Calculated properties

We ran r2SCAN+rVV10 on O4 Sb1 Ti1 Tl1 (P2_1/m, monoclinic) and found that its m_e* (DOS) is 5.8 m₀, its N_C (300 K) is 3.5e+20 cm^-3, its energy of the next conduction band above the lowest one is 0.00 eV, its m_h* is 2.7 m₀, its density of states effective mass of holes is 4.9 m₀ and its VB effective density of states at room temperature is 2.7e+20 cm^-3.

When Ca3 In3 Pd2 (P-62m, hexagonal) is calculated with DFT-r2SCAN, the first-neighbor distance r(Pd–In) is 2.90 Å and the first-neighbor distance r(Ca–Pd) is 3.03 Å.

When Ba3 Rh3 Sn1 (Cmcm, orthorhombic) is calculated with DFT-r2SCAN, the 11 component of the elastic stiffness tensor in Voigt notation is 97.8 GPa, the 12 component of the elastic stiffness tensor in Voigt notation is 38.1 GPa, the 13 component of the elastic stiffness tensor in Voigt notation is 37.8 GPa, the 22 component of the elastic stiffness tensor in Voigt notation is 61.0 GPa, the 23 component of the elastic stiffness tensor in Voigt notation is 34.8 GPa and the 33 component of the elastic stiffness tensor in Voigt notation is 76.2 GPa.

We ran DFT-r2SCAN on Ru1 Zn1 Zr6 (I4/mmm, tetragonal) and found that its hyperbolic bandwidth is 0.00 eV and its average interband ε₂ between 800 and 2500 nm is 56.

When Mg2 S8 Sc3 Ti1 (R-3m, rhombohedral) is calculated with DFT-r2SCAN, the VB effective density of states at room temperature is 4.3e+20 cm^-3, the energy separation to the next valence band of the same spin is 1.56 eV and the ΔE to VB top of opposite spin is 1.39 eV.

We ran r2SCAN+rVV10 on Au1 Ba1 Se3 Y1 (P2_1/m, monoclinic) and found that its Ba 5p electron count per atom (filled states) is 6.0, its centre of gravity of the occupied Ba 5p states with respect to the top of the valence band is -13.15 eV, its Y 4d electron count per atom (filled states) is 1.8, its Au 5d electron count per atom (filled states) is 9.7, its centre of gravity of the occupied Au 5d states with respect to the top of the valence band is -3.88 eV and its Se 4p electron count per atom (filled states) is 4.9.

We ran DFT-r2SCAN on Cu1 Rh6 Sc5 (Immm, orthorhombic) and found that its small-sphere absorption in water over the 400–700 nm range is 18 μm²/μm³ and its small-sphere absorption in water over the 700–1350 nm range is 4.8 μm²/μm³.

When CsPa2Br8 (P-1) is calculated with r2SCAN+rVV10 shifted to the HSE06 gap, the theoretical absorption threshold measured from the band-gap energy is 0.01 eV, the energy at which direct absorption first reaches 10 per micrometre is 4.49 eV, the direct optical absorption coefficient α at λ = 589 nm is 0.26 per μm and the limiting efficiency of a 0.5-micrometre-thick solar cell based on the direct absorption spectrum is 19.7 %.

We ran r2SCAN+rVV10 on C12H14ClN5O2S (P-1) and found that its E_hull is 296 meV atom⁻¹, its atomization energy per atom is 4.67 eV per atom and its D_calc is 1.55 g/cm^3.

When Ba1 Cl6 Pd1 (C2/c, monoclinic) is calculated with r2SCAN + spin-orbit coupling, the valence-band spin splitting Δ_v is 0.00 meV, the valence-band spin-splitting constant is 0.00 eV Å, the conduction band spin-splitting energy is 0.00 meV and the SOC-induced spin-splitting parameter α (conduction band) is 0.00 eV Å.

When Cu3 Ge4 La2 Mn1 (P-4m2, tetragonal) is calculated with DFT-r2SCAN, the average Bader volume per La atom is 21.7 Å3, the average Bader volume per Mn atom is 14.2 Å3, the average Bader volume per Cu atom is 15.1 Å3 and the average Bader volume per Ge atom is 20.7 Å3.

We ran DFT-r2SCAN on Rh1 Sr1 Zn1 (P4/nmm, tetragonal) and found that its EFG V_zz (Sr) is 0.78 ×10²¹ V/m², its EFG asymmetry (Sr) is 0.00, its unsigned quadrupole coupling constant (QCC) of Sr is 5.77 MHz, its highest-frequency Sr NQR line is 0.962 MHz, its EFG V_zz (Rh) is 6.59 ×10²¹ V/m² and its EFG asymmetry (Rh) is 0.00.

We ran DFT-r2SCAN on PdPt6Sb (P4/mmm) and found that its interband imaginary permittivity ε″ at 0.5 eV is 124, its interband imaginary permittivity ε″ at 0.75 eV is 80, its interband imaginary permittivity ε″ at 1 eV is 44, its interband imaginary permittivity ε″ at 1.25 eV is 36, its interband imaginary permittivity ε″ at 1.5 eV is 35 and its interband imaginary permittivity ε″ at 2 eV is 28.

When C12H11N5O2S (Pc, monoclinic) is calculated with r2SCAN+rVV10, the E_hull is 323 meV atom⁻¹, the atomization energy per atom is 4.90 eV per atom and the D_calc is 1.57 g/cm^3.

We ran DFT-r2SCAN on Y5MgPd6 (Immm) and found that its interband imaginary permittivity ε″ at 0.5 eV is 83, its interband imaginary permittivity ε″ at 0.75 eV is 30, its interband imaginary permittivity ε″ at 1 eV is 22, its interband imaginary permittivity ε″ at 1.25 eV is 18, its interband imaginary permittivity ε″ at 1.5 eV is 12 and its interband imaginary permittivity ε″ at 2 eV is 6.0.

We ran r2SCAN+U on Mo1 O6 Sr2 V1 (Fmm2, orthorhombic) and found that its D_calc is 5.68 g/cm^3.

When Ca1 O4 Sn1 Zn1 (Imma, orthorhombic) is calculated with DFT-r2SCAN, the theoretical smallest direct gap is 2.29 eV and the theoretical band gap with SOC is 2.24 eV.

When GeP2Se6 (R3) is calculated with r2SCAN+rVV10, the conduction-band effective mass is 0.23 m₀.

When NiCoTe4 (P2/m) is calculated with r2SCAN+rVV10, the 44 component of the elastic stiffness tensor in Voigt notation is 36.0 GPa, the 55 component of the elastic stiffness tensor in Voigt notation is 17.2 GPa, the 66 component of the elastic stiffness tensor in Voigt notation is 16.6 GPa, the 15 component of the elastic stiffness tensor in Voigt notation is 1.7 GPa, the 25 component of the elastic stiffness tensor in Voigt notation is -11.1 GPa and the 35 component of the elastic stiffness tensor in Voigt notation is 12.8 GPa.

When Cu1 Hf1 Mn1 Se4 (Imma, orthorhombic) is calculated with DFT-r2SCAN, the formation energy per atom is -0.97 eV per atom.

When InPu2F8 (Cm) is calculated with r2SCAN+U, the average Bader charge of In is 0.97 e, the average Bader charge of Pu is 2.62 e and the average Bader charge of F is -0.78 e.

We ran DFT-r2SCAN on Cu3 Hf2 Pd4 (C2/m, monoclinic) and found that its unscreened free-electron (Drude) plasma energy is 3.75 eV, its smallest principal value of unscreened ħω_p is 3.17 eV, its fraction of incident sunlight absorbed by an opaque specimen is 46 %, its visible transmittance T_vis at a film thickness of 10 nm is 23 %, its hyperbolic bandwidth is 0.00 eV and its average interband ε₂ between 800 and 2500 nm is 26.

When Al1 Bi1 Ti6 (Amm2, orthorhombic) is calculated with DFT-r2SCAN, the magnetic moment per atom is 0.00 μB/atom.

When I6 K1 Pr1 Tl2 (R3, rhombohedral) is calculated with r2SCAN+rVV10, the V/N is 46.6 Å^3/atom.